DFT results

According to r²SCAN+rVV10, the reaction Hf-O + HBr → Hf-Br + H-O of one molecule with one Hf-O bond in glassy HfO2 (at one 2.12 Å bond picked as typical, with the attacked Hf bonded to 6 O, and the leaving O to 4 Hf at angles of 89°, 102° and 137° to the bond, in the product) (remark: a learned potential made the glass; other bonds change too; the molecule falls apart with no barrier) has a net charge on the attacked Hf by Bader partitioning of 2.54 e, an atoms-in-molecules (AIM) net charge of the leaving oxygen of -1.34 e, a net Bader charge on the reacting molecule's Br of -0.57 e and a QTAIM charge of the transferred H atom of 0.62 e.

At the r²SCAN+rVV10 level, the reaction Hf-O + H2O → Hf-OH + H-O of one molecule with one Hf-O bond in glassy HfSiO4 (for one 2.07 Å Hf–O linkage taken as typical, its attacked Hf starting with 6 bonds to O and its outgoing O with 3 to Hf at 98° and 138° to the linkage, once the molecule has reacted) (remark: a learned potential made the glass; other bonds change too; the attacked bond doesn't fully break) shows a net charge on the attacked Hf by Bader partitioning of 2.65 e, an atoms-in-molecules (AIM) net charge of the leaving oxygen of -1.30 e, a net Bader charge on the reacting molecule's O of -1.29 e and a QTAIM charge of the transferred H atom of 0.66 e.

At the r²SCAN+rVV10 level, the reaction Hf-N + H2O → Hf-OH + H-N of one molecule with one Hf-N bond in amorphous Hf2Si2O5N2 (at one 2.01 Å bond picked for a low transition state, with the attacked Hf bonded to 3 O and 2 N, and the leaving N to 4 Hf at angles of 96°, 103° and 151° to the bond, with the molecule beside it, before it reacts) (remark: a learned potential made the glass; other bonds change too) shows a net charge on the attacked Hf by Bader partitioning of 2.45 e, an atoms-in-molecules (AIM) net charge of the leaving nitrogen of -1.73 e, a net Bader charge on the reacting molecule's O of -1.35 e and a QTAIM charge of the transferred H atom of 0.66 e.